DFT results

crystal & space group & functional & compression modulus [GPa] \\
\hline
CaZnSi & #194 & r²SCAN & 60 \\
Ca$_4$MgZnGa$_2$ & #166 & r²SCAN & 37 \\
Y$_3$Cu$_2$Ag$_4$ & #12 & r²SCAN & 73 \\
CaNi$_4$SbP$_2$ & #123 & r²SCAN & 122 \\
Zr$_2$CuP & #11 & r²SCAN & 153 \\
LaY$_2$Ni$_4$Ga$_2$ & #12 & r²SCAN & 99 \\
C$_{12}$H$_{18}$Cd$_3$N$_{12}$O$_2$S$_4$ & #2 & r2SCAN+rVV10 & 14 \\
ScZr$_3$Ti$_2$ & #189 & r²SCAN & 85 \\